When the reaction H* + H* → H2(g) (recombinative desorption) at neighbouring atoms of two dimers in one row (Si-H and Si-H) on Si(001)-(2×1)-H surface with the in-plane lattice strained +1.5% from its unstrained value (2.44 nm² cell) is calculated with RPBE//r2SCAN+rVV10 (remark: r2SCAN+rVV10 missed its lab check on barriers), the activation energy barrier (Ea) is 2.13 eV, the ΔE‡_rev (adsorbed products) is 0.03 eV and the overall barrier height, largest energy difference between any state and a later, higher one, counting desorption is 2.13 eV.
We ran r2SCAN+rVV10 on α-quartz SiO2(0001) with 9.7 nm⁻² geminal silanols, after F substitution of 9.7 nm⁻² OH (1.44 nm² cell) (remark: from a provisional projection) and found that its bond-averaged F-Si ICOHP for added F atoms with Si coordination number 1 is -9.21 eV and its avg. F-Si bond order from ICOBI, added F on 1 Si is 0.69.
We ran DFT-HSE06 on an O vacancy near the interface of SiO2 on a Si0.5Ge0.5(001) layer strained to the Si lattice (2.1 Å into the amorphous SiO2 from interface 2, at a site bonded to 2 Si) (remark: one site in one model; the defect moves or rebonds away from this site) and found that its spin-only total magnetic moment of the supercell, charge state +1 is 1 μ_B, its R_min(Si-Si) across the vacancy (charge +1) is 4.29 Å and its Hirshfeld spin population of the most spin-polarized atom, Si, charge state +1 is 0.68 μ_B.
We ran DFT-PBEsol on m-phase HfO2 (P21/c) containing yttrium at 9.38% and phosphorus at 9.38% of all cations (stress-free, one quasi-random Hf26Y3P3O64 cell) (remark: not checked against measurements) and found that its smallest pseudocubic lattice constant is 5.150 Å, its intermediate pseudocubic lattice constant is 5.196 Å and its longest pseudocubic lattice parameter is 5.363 Å.
When an isolated neutral Cl–I atom pair (lowest electronic state found, classical scattering by the repulsive part of the potential, by centre-of-mass energy) is calculated with scalar-relativistic Hartree-Fock (remark: not checked against measurements), the transport cross section at 100 eV is 4.78 Å², the transport cross section at 300 eV is 2.84 Å², the transport cross section at 1000 eV is 1.41 Å² and the transport cross section at 3000 eV is 0.676 Å².
When the P21/c phase of HfO2 (clamped to the polar phase's (101) plane at +1% biaxial strain, in its own lowest orientation) is calculated with DFT-PBEsol (remark: not checked against measurements; the monoclinic phase is strongly distorted), the energy above the polar Pca2_1 film is 71.4 meV per formula unit.
When the decomposition of surface-bound CH3CH2OH to surface-bound CH2CH2OH and hydrogen adatom on Ru(0001) is calculated with optB88-vdW//rev-vdW-DF2 (remark: the same calculation in rev-vdW-DF2 missed its lab check), the activation energy from the adsorbed reactant is 0.70 eV and the Ea,app (from the gas-phase reactant) is -0.17 eV.
We ran PBEsol + defect scattering theory on a Ni dopant on a Si site in titanium disilicide (space group Cmcm) (the 4c Si site whose nearest neighbor is Si at 2.38 Å) (remark: not checked against measurements) and found that its Δρ0,avg/c in the dilute limit is 42.3 μΩ cm per at.%.
When polar orthorhombic (Pca21) HfO2 with Ca on 3.12% of the cation sites and compensating vacancies on 1.56% of the O sites ((001) film at +3% biaxial strain, one quasi-random Hf31CaO63 cell, uniform polarization reversal with oxygen crossing the cation planes, through Pbcm) is calculated with DFT-PBEsol (remark: not checked against measurements), the polarization switching barrier is 170.6 meV per formula unit, the energy difference between the reversed and initial states at fixed dopant positions is 0.0 meV per formula unit and the Ps along c (ΔP/2) is 71.9 μC/cm².
When a Be dopant on an In site in zinc-blende indium phosphide (space group F-43m) (charge -1, no free-carrier scattering, 1e20 defects/cm³) is calculated with HSE06 (partly with r2SCAN force constants) + T-matrix and Boltzmann transport (remark: the same calculation in r2SCAN missed its lab check on dopants that give free carriers; the defect's scattering is probably a little low), the average rate of phonon scattering by defects at 0.5 THz from bond-stiffness changes alone is 0.0083 ns⁻¹, the average rate of phonon scattering by defects at 1 THz from bond-stiffness changes alone is 0.23 ns⁻¹, the average rate of phonon scattering by defects at 1.5 THz from bond-stiffness changes alone is 2.3 ns⁻¹, the average rate of phonon scattering by defects at 2 THz from bond-stiffness changes alone is 19 ns⁻¹ and the average rate of phonon scattering by defects at 3 THz from bond-stiffness changes alone is 23 ns⁻¹.
We ran DD-PBE0 on HSE06 geometries on an O dopant on a N site in wurtzite aluminum nitride (charge 0, spin 1/2, about Cs symmetry, nucleus: Al with 1 O at 1.85 Å and 3 N at 1.86 to 1.89 Å, 3.21 Å from the atom with the most spin) (remark: this charge is never the stable one) and found that its e²qQ/h of ²⁷Al is 8.64 MHz and its Voronoi spin population of the atom is 0.011 electrons.
We ran RPBE//r2SCAN+rVV10 on the reaction triazole → C2H3N3* (with its ring open; triazole = 1,2,4-triazole) on bare (100) face of TiN (1.16 nm² cell) (remark: r2SCAN+rVV10 missed its lab check on barriers; its electronic state is in doubt) and found that its ΔE‡ (from the adsorbed state) is 1.52 eV.
We ran optB88-vdW//rev-vdW-DF2 on *CCHCHCCCHO + *O → *CCHCHCCCO + *OH on Rh(211) (remark: the same calculation in rev-vdW-DF2 missed its lab check) and found that its ETS − EIS, with the reactants adsorbed separately as the initial state is 1.37 eV.
When the reaction Al* + 3 F* + Hhfac(g) → Al vacancy + AlF2(hfac)(g) + HF(g) at a top Al atom (originally bonded to 3 F and 3 O) on F-terminated α-Al2O3(0001) (10.2 F/nm²) (in a rebuilt form of the surface, 1.37 nm² cell) is calculated with RPBE//r2SCAN+rVV10 (remark: r2SCAN+rVV10 missed its lab check on which materials etch; the starting site has a lower form; the surface has many rebuilt forms, and lower ones may exist), the net reaction energy per atom removed is 2.19 eV.
We ran DFT-r2SCAN on manganese at the Σ9 (114)[1-10] symmetric tilt grain boundary in fcc copper (substituting on the most open Cu site, one solute atom per 1.08 nm²) (remark: this method missed its lab check) and found that its energy of the segregated solute minus that of the solute on a substitutional site in bulk Cu is -0.29 eV.
When gaseous Sb(CF3)Cl2⁺ (doublet, cation of: dichloro(trifluoromethyl)antimony) is calculated with ωB97X-D3(BJ), the zero-point vibrational energy (ZPVE) is 0.442 eV, the lowest harmonic vibrational frequency is 20 cm^-1 and the maximum harmonic wavenumber ν̃_max is 1378 cm^-1.